first intermediate in the aqueous cleavage of the Ti-O bond of Ti(OH)3-OSi(OH)3 (a cluster model of a silicate of Ti) by HF, 3 further explicit waters, etchant at 1 mol/L, a path on which the metal first binds the new group; at this point: with the bond whole and a new group other than water on the metal | ωB97M-V/SMD//B3LYP-D4 | Ti-O WBO (bond to leaving group): 0.93 | intrinsic atomic orbital (IAO) charge on the Ti center: 1.58 e | IAO-derived partial atomic charge on the O being displaced: -0.88 e | Wiberg bond index (WBI) for the new Ti-F bond: 0.75
first saddle point along the reaction coordinate for Ti–O cleavage by HF2⁻ in water (TiO2 modeled as a Ti(OH)2F-OTi(OH)3 cluster), 3 further explicit waters, etchant at 1 mol/L, a path on which the metal first binds the new group; at this point: Ti-F forms and H transfer | ωB97M-V/SMD//B3LYP-D4 | Ti-O WBO (bond to leaving group): 0.96 | intrinsic atomic orbital (IAO) charge on the Ti center: 1.56 e | IAO-derived partial atomic charge on the O being displaced: -0.76 e | forming-bond Ti–F Wiberg index: 0.05
first transition state in the aqueous cleavage of the Ti-O bond of Ti(OH)3-OTi(OH)3 (a cluster model of TiO2) by HO2⁻ (keeping its O-O bond), 3 further explicit waters, etchant at 1 mol/L, a path on which the metal first binds the new group; at this point: Ti-O forms | ωB97M-V/SMD//B3LYP-D4 | Ti-O WBO (bond to leaving group): 0.70 | intrinsic atomic orbital (IAO) charge on the Ti center: 1.39 e | IAO-derived partial atomic charge on the O being displaced: -0.79 e | forming-bond Ti–O Wiberg index: 0.06
the fourth transition state in the aqueous cleavage of the Ti-O bond of Ti(OH)3-OTi(OH)3 (a cluster model of TiO2) by H2O2 (keeping its O-O bond), 3 further explicit waters, etchant at 1 mol/L, a path on which the metal first binds the new group; at this point: H transfer | ωB97M-V/SMD//B3LYP-D4 | Ti-O WBO (bond to leaving group): 0.51 | intrinsic atomic orbital (IAO) charge on the Ti center: 1.47 e | IAO-derived partial atomic charge on the O being displaced: -0.81 e
second intermediate in Ti–O bond cleavage of Ti(OH)2F-OTi(OH)3 (TiO2 cluster model) by H3PO4 in water, 3 further explicit waters, etchant at 1 mol/L, a path on which the metal first binds the new group; at this point: with the bond whole and a new group other than water on the metal | ωB97M-V/SMD//B3LYP-D4 | Ti-O WBO (bond to leaving group): 0.41 | intrinsic atomic orbital (IAO) charge on the Ti center: 1.48 e | IAO-derived partial atomic charge on the O being displaced: -0.77 e
second intermediate in Ti–O bond cleavage of Ti(OH)2F-OTi(OH)3 (TiO2 cluster model) by HCl in water, 3 further explicit waters, etchant at 1 mol/L, its parts already together, a path on which the metal first binds the new group; at this point: with the bond whole and a new group other than water on the metal | ωB97M-V/SMD//B3LYP-D4 | Ti-O WBO (bond to leaving group): 0.41 | intrinsic atomic orbital (IAO) charge on the Ti center: 1.40 e | IAO-derived partial atomic charge on the O being displaced: -0.77 e | Wiberg bond index (WBI) for the new Ti-Cl bond: 0.68
second transition state in the aqueous cleavage of the Ti-O bond of Ti(OH)3-OSi(OH)3 (a cluster model of a silicate of Ti) by H2O2 (keeping its O-O bond), 3 further explicit waters, etchant at 1 mol/L, a path on which the metal first binds the new group; at this point: Ti-O breaks | ωB97M-V/SMD//B3LYP-D4 | Ti-O WBO (bond to leaving group): 0.04 | intrinsic atomic orbital (IAO) charge on the Ti center: 1.50 e | IAO-derived partial atomic charge on the O being displaced: -0.92 e
the second transition state in the aqueous cleavage of the Ti-O bond of Ti(OH)3-OTi(OH)3 (a cluster model of TiO2) by HF, 3 further explicit waters, etchant at 1 mol/L, a path on which the metal first binds the new group; at this point: 3 H transfers | ωB97M-V/SMD//B3LYP-D4 | Ti-O WBO (bond to leaving group): 0.71 | intrinsic atomic orbital (IAO) charge on the Ti center: 1.44 e | IAO-derived partial atomic charge on the O being displaced: -0.84 e
first transition state in the aqueous cleavage of the Ti-O bond of Ti(OH)3-OSi(OH)3 (a cluster model of a silicate of Ti) by F⁻, 3 further explicit waters, etchant at 1 mol/L, a path on which the metal first binds the new group; at this point: Ti-F forms | ωB97M-V/SMD//B3LYP-D4 | Ti-O WBO (bond to leaving group): 0.83 | intrinsic atomic orbital (IAO) charge on the Ti center: 1.51 e | IAO-derived partial atomic charge on the O being displaced: -0.93 e | forming-bond Ti–F Wiberg index: 0.08
second saddle point along the reaction coordinate for Ti–O cleavage by HF2⁻ in water (TiO2 modeled as a TiF3-OTi(OH)3 cluster), 3 further explicit waters, etchant at 1 mol/L, a path on which the metal first binds the new group; at this point: Ti-F forms and H transfer | ωB97M-V/SMD//B3LYP-D4 | Ti-O WBO (bond to leaving group): 0.93 | intrinsic atomic orbital (IAO) charge on the Ti center: 1.64 e | IAO-derived partial atomic charge on the O being displaced: -0.73 e | forming-bond Ti–F Wiberg index: 0.06
third intermediate in the aqueous cleavage of the Ti-O bond of Ti(OH)2F-OTi(OH)3 (a cluster model of TiO2) by H2O2 (keeping its O-O bond), 3 further explicit waters, etchant at 1 mol/L, a path on which the metal first binds the new group; at this point: with the bond whole and a new group other than water on the metal | ωB97M-V/SMD//B3LYP-D4 | Ti-O WBO (bond to leaving group): 0.82 | intrinsic atomic orbital (IAO) charge on the Ti center: 1.50 e | IAO-derived partial atomic charge on the O being displaced: -0.73 e
first reaction intermediate formed when the HF2⁻ ion cleaves the Ti-O bond of TiF3-OTi(OH)3 (a model cluster for TiO2) in aqueous solution, 3 further explicit waters, etchant at 1 mol/L, a path on which the metal first binds the new group; at this point: with the bond whole and a new group other than water on the metal | ωB97M-V/SMD//B3LYP-D4 | Ti-O WBO (bond to leaving group): 1.14 | intrinsic atomic orbital (IAO) charge on the Ti center: 1.63 e | IAO-derived partial atomic charge on the O being displaced: -0.72 e
second transition state in the aqueous cleavage of the Ti-O bond of Ti(OH)3-OSi(OH)3 (a cluster model of a silicate of Ti) by HCl, 3 further explicit waters, etchant at 1 mol/L, its parts already together, a path on which the metal first binds the new group; at this point: H transfer | ωB97M-V/SMD//B3LYP-D4 | Ti-O WBO (bond to leaving group): 0.45 | intrinsic atomic orbital (IAO) charge on the Ti center: 1.34 e | IAO-derived partial atomic charge on the O being displaced: -0.93 e
transition state of the first step in aqueous-phase Ti-O cleavage of the TiO2 model compound TiF3-OTi(OH)3 by HF plus H3O⁺, 3 further explicit waters, etchant at 1 mol/L, its parts already together, a path on which the metal first binds the new group; at this point: Ti-F forms and H transfer | ωB97M-V/SMD//B3LYP-D4 | Ti-O WBO (bond to leaving group): 0.96 | intrinsic atomic orbital (IAO) charge on the Ti center: 1.64 e | IAO-derived partial atomic charge on the O being displaced: -0.68 e | forming-bond Ti–F Wiberg index: 0.07
second intermediate in the aqueous cleavage of the Ti-O bond of Ti(OH)3-OTi(OH)3 (a cluster model of TiO2) by two HF, 3 further explicit waters, etchant at 1 mol/L, its parts already together, a path on which the metal first binds the new group; at this point: with the bond whole and a new group other than water on the metal | ωB97M-V/SMD//B3LYP-D4 | Ti-O WBO (bond to leaving group): 1.04 | intrinsic atomic orbital (IAO) charge on the Ti center: 1.56 e | IAO-derived partial atomic charge on the O being displaced: -0.75 e | Wiberg bond index (WBI) for the new Ti-F bond: 0.74
the first intermediate in the aqueous cleavage of the Ti-O bond of Ti(OH)3-OTi(OH)3 (a cluster model of TiO2) by HF2⁻, 3 further explicit waters, etchant at 1 mol/L, a path on which the metal first binds the new group; at this point: with the bond whole and a new group other than water on the metal | ωB97M-V/SMD//B3LYP-D4 | Ti-O WBO (bond to leaving group): 0.93 | intrinsic atomic orbital (IAO) charge on the Ti center: 1.56 e | IAO-derived partial atomic charge on the O being displaced: -0.76 e | Wiberg bond index (WBI) for the new Ti-F bond: 0.74
second intermediate in the aqueous cleavage of the Ti-O bond of TiF3-OTi(OH)3 (a cluster model of TiO2) by F⁻, 3 further explicit waters, etchant at 1 mol/L, a path on which the metal first binds the new group; at this point: with the bond whole and a new group other than water on the metal | ωB97M-V/SMD//B3LYP-D4 | Ti-O WBO (bond to leaving group): 0.48 | intrinsic atomic orbital (IAO) charge on the Ti center: 1.64 e | IAO-derived partial atomic charge on the O being displaced: -0.80 e
second transition state in the aqueous cleavage of the Ti-O bond of Ti(OH)3-OTi(OH)3 (a cluster model of TiO2) by HF2⁻ with NH4⁺, 3 further explicit waters, etchant at 1 mol/L, its parts already together, a path on which the metal first binds the new group; at this point: Ti-F forms | ωB97M-V/SMD//B3LYP-D4 | Ti-O WBO (bond to leaving group): 0.90 | intrinsic atomic orbital (IAO) charge on the Ti center: 1.53 e | IAO-derived partial atomic charge on the O being displaced: -0.71 e | forming-bond Ti–F Wiberg index: 0.07
transition state in the aqueous cleavage of the Ti-O bond of Ti(OH)3-OSi(OH)3 (a cluster model of a silicate of Ti) by water, 3 further explicit waters, in pure water, hydrolysis; at this point: Ti-O breaks | ωB97M-V/SMD//B3LYP-D4 | Ti-O WBO (bond to leaving group): 0.08 | intrinsic atomic orbital (IAO) charge on the Ti center: 1.54 e | IAO-derived partial atomic charge on the O being displaced: -0.91 e
the first transition state in the aqueous cleavage of the Ti-O bond of Ti(OH)3-OSi(OH)3 (a cluster model of a silicate of Ti) by HF with H3O⁺, 3 further explicit waters, etchant at 1 mol/L, its parts already together, a path on which the metal first binds the new group; at this point: Ti-F forms and H transfer | ωB97M-V/SMD//B3LYP-D4 | Ti-O WBO (bond to leaving group): 0.77 | intrinsic atomic orbital (IAO) charge on the Ti center: 1.51 e | IAO-derived partial atomic charge on the O being displaced: -0.92 e | forming-bond Ti–F Wiberg index: 0.24
the intermediate in the aqueous cleavage of the Ti-O bond of Ti(OH)3-OSi(OH)3 (a cluster model of a silicate of Ti) by H2O2 (keeping its O-O bond), 3 further explicit waters, etchant at 1 mol/L, a path on which the metal first binds the new group; at this point: with the bond whole and a new group other than water on the metal | ωB97M-V/SMD//B3LYP-D4 | Ti-O WBO (bond to leaving group): 0.14 | intrinsic atomic orbital (IAO) charge on the Ti center: 1.50 e | IAO-derived partial atomic charge on the O being displaced: -0.90 e
the first transition state in the aqueous cleavage of the Ti-O bond of Ti(OH)3-OTi(OH)3 (a cluster model of TiO2) by HF, 3 further explicit waters, etchant at 1 mol/L, a path on which the metal first binds the new group; at this point: Ti-F forms and H transfer | ωB97M-V/SMD//B3LYP-D4 | Ti-O WBO (bond to leaving group): 0.91 | intrinsic atomic orbital (IAO) charge on the Ti center: 1.51 e | IAO-derived partial atomic charge on the O being displaced: -0.76 e | forming-bond Ti–F Wiberg index: 0.06
fifth transition state in the aqueous cleavage of the Ti-O bond of Ti(OH)3-OTi(OH)3 (a cluster model of TiO2) by two HF, 3 further explicit waters, etchant at 1 mol/L, its parts already together, a path on which the metal first binds the new group; at this point: Ti-O breaks | ωB97M-V/SMD//B3LYP-D4 | Ti-O WBO (bond to leaving group): 0.04 | intrinsic atomic orbital (IAO) charge on the Ti center: 1.46 e | IAO-derived partial atomic charge on the O being displaced: -0.77 e
the intermediate in the aqueous cleavage of the Ti-O bond of TiF3-OTi(OH)3 (a cluster model of TiO2) by HF, 3 further explicit waters, etchant at 1 mol/L, a path on which the metal first binds the new group; at this point: with the bond whole and a new group other than water on the metal | ωB97M-V/SMD//B3LYP-D4 | Ti-O WBO (bond to leaving group): 0.71 | intrinsic atomic orbital (IAO) charge on the Ti center: 1.62 e | IAO-derived partial atomic charge on the O being displaced: -0.72 e